Calculated properties

* isolated Ir adatom on strained Ni(111) (in-plane εxx = εyy = −1.5%): r2SCAN+rVV10 (remark: this method missed its lab check on metal adatoms) adatom adsorption energy E_ads (gas-phase atom as zero, negative if bound) -5.138 eV
* diffusion of Nb in bulk bcc Mo: r2SCAN (remark: this method missed its lab check) Em of the Nb–vacancy complex on Mo sites 1.39 eV
* I-terminated Si(100)-(2×1), one I per dimer atom, etch step (*Si)2(*SiI)SiI → the surface without it + SiI2(g) (SiI2 leaving, with its neighbour's I), 1.18 nm^2 surface supercell: r2SCAN+rVV10 (remark: includes the strain of a crowded layer; the saddle may be that of another motion) ΔZPE‡ -0.10 eV
* the reaction Si2Cl6* → 2 SiCl3* on Co/Si-terminated CoSi(100) precovered with 6.8 Cl per nm², 1.17 nm² cell: optB88-vdW//rev-vdW-DF2 (remark: the same calculation in rev-vdW-DF2 missed its lab check on clean surfaces' barriers; the layer rearranges into a higher form than its reference, and a lower one may exist; only an estimate, as no saddle converged) reaction barrier measured from the adsorbed reactant 3.77 eV, apparent activation energy relative to the gas-phase reactant 3.10 eV
* amorphous oxide with a metal composition of In:Ga:Zn = 1:1:2, O atom (neighbours In at 2.04 Å (which has 5 O), In at 2.12 Å (6 O), In at 2.23 Å (6 O), Zn at 2.25 Å (5 O); 3.05 Å from the defect) at an O vacancy (charge +2; the missing O was bonded to 2 In, 1 Ga and 1 Zn; nearest metals In at 2.3 Å, Zn at 2.5 Å, Ga at 2.8 Å, In at 2.8 Å and Ga at 3.0 Å), spectral broadening 1 eV, measured ZnO peak used as the energy calibration standard: r2SCAN with a full core hole (remark: such values missed their lab check; a learned potential made the glass) onset energy of the oxygen K-edge NEXAFS spectrum at the 0.25 Mb level 531.12 eV, center of mass of the O K-edge XAS spectrum between 528 and 548 eV 538.23 eV, energy of the 1st of 2 peaks in the oxygen K-edge X-ray absorption spectrum 534.1 eV, O K-edge XAS peak position (peak 2 of 2) 537.9 eV
* Al2SbAs (P-4m2), F on As's site, an ordered alloy: DD-RSH-CAM (remark: a further charge may be stable) maximum stable charge state 2 e, q_min (lowest stable charge state) 0.00 e
* one O atom on free-standing monolayer 1H-WSe2 with one Se vacancy in the upper face: RPBE-D3(0) on r2SCAN+rVV10 geometries (remark: r2SCAN+rVV10 missed the one such barrier measured; the highest hop lies on one face, not in the crossing; partly strain, at r2SCAN+rVV10's lattice constant) transition-state energy for permeation relative to the free atom -1.04 eV, energy relative to ½ O2 at the transition state for passing through 1.84 eV, transition-state energy for passing through, relative to an adatom on the pristine sheet 1.45 eV
* H loss from Si3H8* to form SiH3SiHSiH3* and H* on the Si-terminated (112) facet of tetragonal-phase WSi2 already carrying 9.6 Si adatoms per nm², cell cross-section 1.24 nm^2: RPBE//rev-vdW-DF2 (remark: not checked against measurements; the surface itself rearranges) reaction energy with each species adsorbed separately -1.16 eV
* a free-standing (100) film of 7 cation layers cut from rock salt (Fm-3m) MgO, 3×3 cell, bare, doped with 1 Ba for Mg per 79 Å² cell, dopants in the second cation layer: one-shot HSE06 on r2SCAN+rVV10 orbitals and geometries (remark: not checked against measurements; the k-mesh can miss a band edge) dopant-side surface ionization potential 5.84 eV, IP (far surface) 6.01 eV, χ (dopant-side surface) 1.30 eV, electron affinity of the far surface 1.48 eV, calculated energy band gap (counting any surface states) 4.53 eV
* third transition state for Si–O bond cleavage in SiF3-OSiH3 (SiO2 cluster model) by H3PO4 in water, 1 further explicit water, etchant at 1 mol/L, associative path; at this point: H transfer: ωB97M-V/SMD//B3LYP-D4 Si(central)–O(leaving) Wiberg index 0.49, IAO charge on the central Si atom 1.97 e, q_IAO(leaving O) -0.92 e
* hydroxylated (0001) slab of wurtzite ZnO (bridging OH: 5.6 nm⁻²), surface O atom (bonded to Zn, and to Si of the adsorbate; 0.1 Å above the adsorbate-free surface's top heavy atom) beside the adsorbed product of the step O-H* + SiH(NMe2)3 → O-SiH(NMe2)2* + HNMe2, adsorption density 0.92 nm⁻²: r2SCAN+rVV10 (remark: the slab has an unscreened polarization field; the product may have lower forms) d(O–Zn) 2.05 angstrom, bond length between surface O and adsorbate Si 1.60 angstrom
* the first transition state in the aqueous cleavage of the Ge-N bond of GeF3-NH2 (a cluster model of the oxidised surface of a nitride of Ge) by H3PO4, 3 further explicit waters, etchant at 1 mol/L, associative path; at this point: Ge-O forms and H transfer: ωB97M-V/SMD//B3LYP-D4 Ge(central)–N(leaving) Wiberg index 0.89, IAO charge on the central Ge atom 1.94 e, q_IAO(leaving N) -0.94 e